Simulation summary

[BEEF-vdW] Ge₂Hf₃SiZr₃ (No. 189): DOS within ~0.2 eV of EF = 0.524 states/eV per atom
[PET-OMat-S (machine-learned potential)] Ti4CoSe8 (C2/m): heat of formation = -1.02 eV/atom
[optPBE-vdW] Al3Cu4 (I4/mmm), -1% uniaxial strain along [001]: DOS within ~0.2 eV of EF = 0.199 states/eV per atom
[DFT-LDA] tetragonal zircon BiO₄V (No. 141), uniaxial strain ε = +0.75% along [001]: calculated bandgap = 2.30 eV
[r2SCAN meta-GGA] orthorhombic perovskite BiInO₃ (No. 33), uniaxial strain ε = -1.6% along [010] (remark: doubtful): electron effective mass = 0.88 mₑ
[r2SCAN meta-GGA] RuZn₇ (No. 225), uniaxial strain ε = -1% along [001]: density ρ = 8.450 g/cm³, average nearest-neighbour interatomic distance = 2.681 Å, minimum first-shell coordination distance d_min of Ru = 2.681 Å, longest Ru–X distance (X = first-shell neighbor) = 2.700 Å, average transverse strain = 0.382 %
[WC] Ag₃Zn (No. 221): calculated bandgap = 0.00 eV
[DFT (PBEsol)] TiAl3-type Pt₃V: orbital moment m_orb of the most strongly magnetic element = 0.047 μ_B